compound & symmetry & method & result \\
\hline
BaCoAl4 & Pmma, No. 51 & r2SCAN & interband ε2 (3 eV) 17; interband ε2 (5 eV) 7.6 \\
Hf6IrSb2 & P-62m, No. 189 & r2SCAN & interband ε2 (0.5 eV) 40; interband ε2 (0.75 eV) 38; interband ε2 (1 eV) 26; interband ε2 (1.25 eV) 26; interband ε2 (1.5 eV) 27; interband ε2 (2 eV) 23 \\
Pt2InSi2 & C2/m, No. 12 & r2SCAN & interband ε2 (0.5 eV) 17; interband ε2 (0.75 eV) 24; interband ε2 (1 eV) 18; interband ε2 (1.25 eV) 16; interband ε2 (1.5 eV) 15; interband ε2 (2 eV) 19 \\
CrPdAl2 & P4/mmm, No. 123 & r2SCAN & interband ε2 (3 eV) 14; interband ε2 (5 eV) 9.0 \\
CrIr3 & Pm-3m, No. 221 & r2SCAN & interband ε2 (3 eV) 29; interband ε2 (5 eV) 7.7 \\
Sr2AgAs2 & C2/m, No. 12 & r2SCAN+rVV10 & interband ε2 (0.5 eV) 0.24; interband ε2 (0.75 eV) 1.4; interband ε2 (1 eV) 1.7; interband ε2 (1.25 eV) 2.1; interband ε2 (1.5 eV) 5.0; interband ε2 (2 eV) 9.4 \\
Ba6Bi2NS & Fm-3m, No. 225 & r2SCAN+rVV10 & interband ε2 (3 eV) 15; interband ε2 (5 eV) 4.0 \\
Hf2Ni3Cu2 & C2/m, No. 12 & r2SCAN & interband ε2 (0.5 eV) 91; interband ε2 (0.75 eV) 64; interband ε2 (1 eV) 42; interband ε2 (1.25 eV) 31; interband ε2 (1.5 eV) 26; interband ε2 (2 eV) 17 \\
TaRu3 & Pm-3m, No. 221 & r2SCAN & interband ε2 (3 eV) 30; interband ε2 (5 eV) 15 \\
Pd5Pt4Ag & P4/mmm, No. 123 & r2SCAN & interband ε2 (3 eV) 11; interband ε2 (5 eV) 4.3 \\
Ta5Nb4Pd & P4/mmm, No. 123 & r2SCAN & interband ε2 (3 eV) 16; interband ε2 (5 eV) 18 \\
Co2Pt2O7 & Fd-3m & r2SCAN+U & interband ε2 (3 eV) 0.61; interband ε2 (5 eV) 12 \\
Pd8Cu2In & C2/m, No. 12 & r2SCAN & interband ε2 (3 eV) 11; interband ε2 (5 eV) 5.6 \\
Y2Rh5B2Sb & P4/mbm, No. 127 & r2SCAN & interband ε2 (3 eV) 14; interband ε2 (5 eV) 11 \\
Y6GeSe5 & C2/m, No. 12 & r2SCAN & interband ε2 (0.5 eV) 34; interband ε2 (0.75 eV) 8.3; interband ε2 (1 eV) 3.1; interband ε2 (1.25 eV) 1.7; interband ε2 (1.5 eV) 1.3; interband ε2 (2 eV) 1.7 \\
Hf3PtN & Cmcm, No. 63 & r2SCAN & interband ε2 (3 eV) 9.5; interband ε2 (5 eV) 9.4 \\
Ta2NbRh & Fm-3m, No. 225 & r2SCAN & interband ε2 (3 eV) 19; interband ε2 (5 eV) 14 \\
Zn8Al & I4/mmm, No. 139 & r2SCAN & interband ε2 (0.5 eV) 170; interband ε2 (0.75 eV) 46; interband ε2 (1 eV) 18; interband ε2 (1.25 eV) 8.9; interband ε2 (1.5 eV) 5.2; interband ε2 (2 eV) 2.8 \\
Ba6Bi3O2 & I4/mmm & r2SCAN+rVV10 & interband ε2 (0.5 eV) 17; interband ε2 (0.75 eV) 4.6; interband ε2 (1 eV) 1.9; interband ε2 (1.25 eV) 0.81; interband ε2 (1.5 eV) 0.27; interband ε2 (2 eV) 2.7 \\
Co3Ge & Cmcm, No. 63 & r2SCAN & interband ε2 (0.5 eV) 55; interband ε2 (0.75 eV) 37; interband ε2 (1 eV) 33; interband ε2 (1.25 eV) 26; interband ε2 (1.5 eV) 20; interband ε2 (2 eV) 20 \\
Hf4Ni3Pt & Pmm2, No. 25 & r2SCAN & interband ε2 (0.5 eV) 59; interband ε2 (0.75 eV) 58; interband ε2 (1 eV) 45; interband ε2 (1.25 eV) 33; interband ε2 (1.5 eV) 27; interband ε2 (2 eV) 17 \\
HfCu5Zn7 & Imm2, No. 44 & r2SCAN & interband ε2 (0.5 eV) 170; interband ε2 (0.75 eV) 94; interband ε2 (1 eV) 47; interband ε2 (1.25 eV) 33; interband ε2 (1.5 eV) 24; interband ε2 (2 eV) 14 \\
Y2Sn5 & Pmmn & r2SCAN & interband ε2 (0.5 eV) 84; interband ε2 (0.75 eV) 65; interband ε2 (1 eV) 43; interband ε2 (1.25 eV) 35; interband ε2 (1.5 eV) 28; interband ε2 (2 eV) 19 \\
Hf3Ti2Ge3 & P63/mcm, No. 193 & r2SCAN & interband ε2 (3 eV) 13; interband ε2 (5 eV) 10 \\
Sc4CoRh3 & P4/mmm, No. 123 & r2SCAN & interband ε2 (0.5 eV) 91; interband ε2 (0.75 eV) 50; interband ε2 (1 eV) 36; interband ε2 (1.25 eV) 25; interband ε2 (1.5 eV) 19; interband ε2 (2 eV) 11 \\
FeNi6As & P4/mmm, No. 123 & r2SCAN & interband ε2 (3 eV) 12; interband ε2 (5 eV) 6.5 \\
Ta2Pt & Fmmm & r2SCAN & interband ε2 (3 eV) 18; interband ε2 (5 eV) 14 \\
AgAu6In & Amm2, No. 38 & r2SCAN & interband ε2 (0.5 eV) 106; interband ε2 (0.75 eV) 33; interband ε2 (1 eV) 15; interband ε2 (1.25 eV) 7.6; interband ε2 (1.5 eV) 5.6; interband ε2 (2 eV) 6.9 \\
Sr2PdCuAs4 & Amm2, No. 38 & r2SCAN & interband ε2 (0.5 eV) 36; interband ε2 (0.75 eV) 32; interband ε2 (1 eV) 19; interband ε2 (1.25 eV) 12; interband ε2 (1.5 eV) 8.7; interband ε2 (2 eV) 7.1 \\
CaLaNi4Ge2 & P-6m2, No. 187 & r2SCAN & interband ε2 (3 eV) 8.4; interband ε2 (5 eV) 6.4 \\
Sc4Ru3Al & P4/mmm, No. 123 & r2SCAN & interband ε2 (3 eV) 15; interband ε2 (5 eV) 9.6 \\
BaFe2As2 & I4/mmm, No. 139 & r2SCAN & interband ε2 (3 eV) 8.4; interband ε2 (5 eV) 9.0 \\